Calculated properties

orthorhombic Mn<sub>8</sub>Ir<sub>9</sub>Au<sub>5</sub>Al<sub>4</sub> intermetallic in Cmmm was studied in r²SCAN, where its formation energy from the elements equals -0.56 eV atom⁻¹.
Within r²SCAN, a (111)-oriented surface of orthorhombic calcium silver silicide (Ca<sub>2</sub>AgSi<sub>3</sub>) in Fmmm is found to have a r²SCAN adsorption energy E<sub>ads</sub> of molecularly adsorbed NH<sub>3</sub> of -0.83 eV.
Within PBEsol, tetragonal Ir<sub>4</sub>Ga intermetallic in I4/mmm is found to have a net spin moment of 0.00 μ_B/atom.
orthorhombic copper indium titanium sulfide (CuInTiS<sub>3</sub>) in Cmcm was studied in r2SCAN+rVV10, where its theoretical density equals 4.78 g/cm3, its energy above the convex hull of competing phases equals 90 meV per atom and its atomization energy per atom equals 4.43 eV atom⁻¹.
orthorhombic Pt<sub>5</sub>Cd<sub>3</sub> intermetallic in Pmmm was studied in r²SCAN, where its formation energy from the elements equals -0.31 eV atom⁻¹.
The (001) surface of LaY2O4 in Cmcm was studied in r²SCAN, where its surface energy σ equals 1.01 J/m2.
Within PBEsol, triclinic zinc gold hafnium oxide (Zn<sub>14</sub>AuHf<sub>13</sub>O<sub>42</sub>) in P1 (compare: mixture) is found to have an E<sub>g</sub> (PBEsol) of 0.50 eV.
Within HSE06, rhombohedral SnHPO<sub>3</sub> in R3 is found to have a calculated electronic band gap of 5.08 eV.
Within r2SCAN+rVV10, AgAuSc2O4 in R-3m is found to have a shear modulus G of 40 GPa and an E-modulus of 110 GPa.
a (102)-oriented tetragonal Al<sub>2</sub>ZnGeP<sub>4</sub> surface in I-42m (slab: large) was studied in the study of adsorption in HSE06 (starting from r2SCAN's structures), where its adsorption energy E<sub>ads</sub> of H at the HSE06 level equals -0.26 eV.
monoclinic HgAg<sub>2</sub>SiSe<sub>3</sub>S in Cm was studied in r2SCAN+rVV10, where its atomic volume equals 24.2 Å^3/atom.
monoclinic sodium indium gallium oxide (Na<sub>5</sub>In<sub>2</sub>Ga<sub>3</sub>O<sub>10</sub>) in C2/m was studied in r²SCAN, where its high-frequency dielectric constant ε<sub>∞</sub> (r2SCAN) equals 3.43.
rhombohedral La<sub>2</sub>AsN in R-3m was studied in r2SCAN+rVV10, where its bulk modulus equals 94 GPa.
A (10-13)-oriented surface of hexagonal hafnium tungsten carbide (Hf<sub>4</sub>WC<sub>5</sub>) in P6<sub>3</sub>/mmc was studied in r²SCAN (remark: perhaps lowered by a distortion), where its surface energy σ equals 3.03 J/m2.
Within r²SCAN, orthorhombic YNi<sub>4</sub>Zn intermetallic in Cmmm is found to have a calculated electronic band gap of 0.00 eV.
CeCoGa in Pnma was studied in r²SCAN, where its atomic volume equals 17.9 Å^3/atom.